First-principles data

ScRh4Al3 (R-3m) (on the lattice of ScRh4Ga3) was studied in PBEsol, where its elastic constant C33 equals 328.1 GPa, its elastic constant C44 equals 91.39 GPa, its Poisson's ratio (Voigt–Reuss–Hill average) equals 0.284, its longitudinal sound velocity vl (polycrystalline) equals 6.267 km s⁻¹, its vt (polycrystal) equals 3.442 km s⁻¹ and its θD from elastic constants equals 474.4 K.
trigonal LiCaLuF6 (P3, #143) was studied in PBEsol, where its elastic constant C33 equals 169.3 GPa, its elastic constant C44 equals 59.33 GPa, its Poisson's ratio (Voigt–Reuss–Hill average) equals 0.286, its longitudinal sound velocity vl (polycrystalline) equals 5.139 km s⁻¹, its vt (polycrystal) equals 2.815 km s⁻¹ and its θD from elastic constants equals 418.9 K.
Within PBEsol, Cs3TeO3F3 (R3) is found to have an elastic constant C33 of 36.12 GPa, an elastic constant C44 of 17.16 GPa, a Poisson's ratio (Voigt–Reuss–Hill average) of 0.344, a longitudinal sound velocity vl (polycrystalline) of 3.061 km s⁻¹, a vt (polycrystal) of 1.491 km s⁻¹ and a θD from elastic constants of 180.0 K.
HfTi3Bi2P2 (P3m1) was studied in LDA, where its elastic constant C33 equals 194.8 GPa, its elastic constant C44 equals 114.6 GPa, its Poisson's ratio (Voigt–Reuss–Hill average) equals 0.257, its longitudinal sound velocity vl (polycrystalline) equals 4.920 km s⁻¹, its vt (polycrystal) equals 2.813 km s⁻¹ and its θD from elastic constants equals 352.6 K.